Simulation summary

At the r2SCAN level, Al$_2$PtMg$_3$Y$_3$ [#189] shows a 4d-projected electron count per Y site in the occupied bands of 2.2, an occupied Y 4d band center relative to the Fermi level of -1.49 eV, a 5d-projected electron count per Pt site in the occupied bands of 9.3, an occupied Pt 5d band center relative to the Fermi level of -3.17 eV, a 3p-projected electron count per Al site in the occupied bands of 2.9 and an occupied Al 3p band center relative to the Fermi level of -1.40 eV.
According to r2SCAN, Ce4OS6 [P63mc] has a 3p-projected electron count per S site in the occupied bands of 4.5 and an occupied S 3p band center relative to the Fermi level of -2.51 eV.
According to r2SCAN+rVV10, KAs2F7 [P21/c] has a 3p-projected electron count per K site in the occupied bands of 6.0, a K 3p-band center vs. VBM (occupied states) of -10.42 eV, a 4s-projected electron count per As site in the occupied bands of 1.6, an As 4s-band center vs. VBM (occupied states) of -6.39 eV, a 4p-projected electron count per As site in the occupied bands of 1.3 and an As 4p-band center vs. VBM (occupied states) of -4.16 eV.
At the r2SCAN level, HfAgKF$_6$ [#149] shows a 2p-projected electron count per F site in the occupied bands of 5.6 and a F 2p-band center vs. VBM (occupied states) of -3.65 eV.
At the r2SCAN+U level, NiNa$_2$O$_3$ [#70] shows a 3d-projected electron count per Ni site in the occupied bands of 8.0, a Ni 3d-band center vs. VBM (occupied states) of -3.27 eV, a 2p-projected electron count per O site in the occupied bands of 5.0 and an O 2p-band center vs. VBM (occupied states) of -2.03 eV.
At the r2SCAN+rVV10 level, K2AgNbTe4 [Fddd] shows a 3p-projected electron count per K site in the occupied bands of 6.0, a K 3p-band center vs. VBM (occupied states) of -14.09 eV, a 4d-projected electron count per Ag site in the occupied bands of 9.8, an Ag 4d-band center vs. VBM (occupied states) of -4.16 eV, a 4d-projected electron count per Nb site in the occupied bands of 4.2 and a Nb 4d-band center vs. VBM (occupied states) of -2.18 eV.
According to r2SCAN, Sr2Mg5Zn3 [Cmc21] has a 3d-projected electron count per Zn site in the occupied bands of 10 and an occupied Zn 3d band center relative to the Fermi level of -7.30 eV.
According to r2SCAN, CrDyPrN$_4$ [#11] has a 5d-projected electron count per Pr site in the occupied bands of 1.4, a Pr 5d-band center vs. VBM (occupied states) of -2.52 eV, a 5d-projected electron count per Dy site in the occupied bands of 1.4, a Dy 5d-band center vs. VBM (occupied states) of -2.52 eV, a 3d-projected electron count per Cr site in the occupied bands of 4.1 and a Cr 3d-band center vs. VBM (occupied states) of -3.58 eV.
At the r2SCAN level, Ba2Au6GaGe [Immm] shows a 5p-projected electron count per Ba site in the occupied bands of 6.0, an occupied Ba 5p band center relative to the Fermi level of -14.30 eV, a 5d-projected electron count per Au site in the occupied bands of 9.7, an occupied Au 5d band center relative to the Fermi level of -4.68 eV, a 4s-projected electron count per Ga site in the occupied bands of 1.3 and an occupied Ga 4s band center relative to the Fermi level of -7.59 eV.
According to r2SCAN+rVV10, Ba$_4$Ge$_3$S$_9$Cl$_2$ [#173] has a 5p-projected electron count per Ba site in the occupied bands of 6.0, a Ba 5p-band center vs. VBM (occupied states) of -11.51 eV, a 4s-projected electron count per Ge site in the occupied bands of 1.2, a Ge 4s-band center vs. VBM (occupied states) of -9.60 eV, a 4p-projected electron count per Ge site in the occupied bands of 2.2 and a 3p-projected electron count per S site in the occupied bands of 4.8.
According to r2SCAN+U, Ba2V3O8(OH) [P21/m] has a 1s-projected electron count per H site in the occupied bands of 0.3 and a H 1s-band center vs. VBM (occupied states) of -7.36 eV.
According to r2SCAN, TiPS [#71] has a 3d-projected electron count per Ti site in the occupied bands of 2.8, an occupied Ti 3d band center relative to the Fermi level of -2.54 eV, a 3p-projected electron count per P site in the occupied bands of 3.6, an occupied P 3p band center relative to the Fermi level of -3.55 eV, a 3p-projected electron count per S site in the occupied bands of 4.5 and an occupied S 3p band center relative to the Fermi level of -3.46 eV.
According to r2SCAN, CrW$_2$V [#123] has a 3d-projected electron count per V site in the occupied bands of 3.9, an occupied V 3d band center relative to the Fermi level of -1.90 eV, a 5d-projected electron count per W site in the occupied bands of 4.9, an occupied W 5d band center relative to the Fermi level of -2.62 eV, a 3d-projected electron count per Cr site in the occupied bands of 5.2 and an occupied Cr 3d band center relative to the Fermi level of -2.03 eV.
At the r2SCAN level, In$_2$Au$_6$Ca [#12] shows a 5d-projected electron count per Au site in the occupied bands of 9.7, an occupied Au 5d band center relative to the Fermi level of -4.70 eV, a 5s-projected electron count per In site in the occupied bands of 1.4, an occupied In 5s band center relative to the Fermi level of -5.84 eV, a 5p-projected electron count per In site in the occupied bands of 2.4 and an occupied In 5p band center relative to the Fermi level of -3.82 eV.
According to r2SCAN+rVV10, PbAgLiI$_4$ [#74] has a 4d-projected electron count per Ag site in the occupied bands of 9.9, an Ag 4d-band center vs. VBM (occupied states) of -2.64 eV, a 6s-projected electron count per Pb site in the occupied bands of 2.0, a Pb 6s-band center vs. VBM (occupied states) of -6.91 eV, a 6p-projected electron count per Pb site in the occupied bands of 1.6 and a 5p-projected electron count per I site in the occupied bands of 5.4.
At the r2SCAN+U level, Co$_2$NiBaF$_8$ [#2] shows a 5p-projected electron count per Ba site in the occupied bands of 5.9, a Ba 5p-band center vs. VBM (occupied states) of -10.43 eV, a 3d-projected electron count per Ni site in the occupied bands of 8.1, a Ni 3d-band center vs. VBM (occupied states) of -2.42 eV, a 3d-projected electron count per Co site in the occupied bands of 7.1 and a Co 3d-band center vs. VBM (occupied states) of -2.26 eV.
At the r2SCAN level, the samarium nickel antimonide SmNi2Sb2 [P4/nmm] shows a 5p-projected electron count per Sb site in the occupied bands of 3.6 and an occupied Sb 5p band center relative to the Fermi level of -4.06 eV.
According to r2SCAN+rVV10, Np$_2$URb$_2$S$_6$ [#12] has a 4p-projected electron count per Rb site in the occupied bands of 6.0, a Rb 4p-band center vs. VBM (occupied states) of -11.58 eV, a 6d-projected electron count per U site in the occupied bands of 2.3, a 5f-projected electron count per U site in the occupied bands of 2.9, a U 5f-band center vs. VBM (occupied states) of -0.93 eV and a 6d-projected electron count per Np site in the occupied bands of 1.9.
According to r2SCAN+rVV10, SnAgNaBr$_6$ [#149] has a 4d-projected electron count per Ag site in the occupied bands of 9.9, an Ag 4d-band center vs. VBM (occupied states) of -2.02 eV, a 5s-projected electron count per Sn site in the occupied bands of 1.2, a Sn 5s-band center vs. VBM (occupied states) of -8.28 eV, a 5p-projected electron count per Sn site in the occupied bands of 1.9 and a 4p-projected electron count per Br site in the occupied bands of 5.4.
At the r2SCAN level, InAg$_2$Sc$_8$ [#12] shows a 5p-projected electron count per In site in the occupied bands of 3.0 and an occupied In 5p band center relative to the Fermi level of -1.83 eV.
At the r2SCAN+rVV10 level, CrCu$_2$Rb$_2$Te$_4$ [#12] shows a 5s-projected electron count per Te site in the occupied bands of 1.8, an occupied Te 5s band center relative to the Fermi level of -11.01 eV, a 5p-projected electron count per Te site in the occupied bands of 4.8 and an occupied Te 5p band center relative to the Fermi level of -2.53 eV.
According to r2SCAN, zinc blende AlP [#216] has a 3p-projected electron count per Al site in the occupied bands of 1.7, a 3p-projected electron count per P site in the occupied bands of 4.0 and a P 3p-band center vs. VBM (occupied states) of -2.43 eV.
According to r2SCAN, Li2CePaSe4 [P2/m] has a 4p-projected electron count per Se site in the occupied bands of 4.7 and an occupied Se 4p band center relative to the Fermi level of -3.78 eV.
According to r2SCAN, Li6NBr3 [Fm-3m] has a 2p-projected electron count per N site in the occupied bands of 5.1, a N 2p-band center vs. VBM (occupied states) of -0.13 eV, a 4p-projected electron count per Br site in the occupied bands of 5.7 and a Br 4p-band center vs. VBM (occupied states) of -3.50 eV.